H-covered Si(001)-2×1 with unrebonded SB steps, reaction SiHCl3(g) + H* → SiHCl2* + HCl(g) (exchange with a surface group; the two bonds swap partners) at a surface Si atom at a step's edge, 4.73 nm² cell by r2SCAN+rVV10 → length of the newly formed Si-Si bond in the product 2.36 Å
Si₀.₇₅Ge₀.₂₅(001)-2×1 with H surface coverage, in-plane lattice constant fixed to that of Si (ε = −1.0%), reaction Si3H8(g) + H* → SiH3* + Si2H6(g) (exchange with a surface group; the molecule's Si atom gives one of its own H atoms to the leaving group, and takes the surface's) at a surface Si atom, 2.36 nm² supercell by r2SCAN+rVV10 (remark: one random arrangement of the alloy) → length of the newly formed Si-Si bond in the product 2.33 Å, d(Si-H) of the new bond, product 1.49 Å
H-saturated 4H-SiC(112̄0), reaction SiH2(g) + H* → SiH3* (insertion in a surface bond) at a surface Si atom, 1.07 nm² supercell by r2SCAN+rVV10 → length of the newly formed Si-Si bond in the product 2.36 Å, d(Si-H) of the new bond, product 1.49 Å
clean Si(001)-(2×1) with one top-layer Sn neighbour that is not bonded to the reaction site, at the nearest like site, reaction SiH2Cl2(g) → SiHCl2* + H* (dissociative adsorption) at the two atoms of one dimer (bare Si and bare Si), 2.36 nm² supercell by r2SCAN+rVV10 → length of the newly formed Si-Si bond in the product 2.32 Å, d(H-Si) of the new bond, product 1.49 Å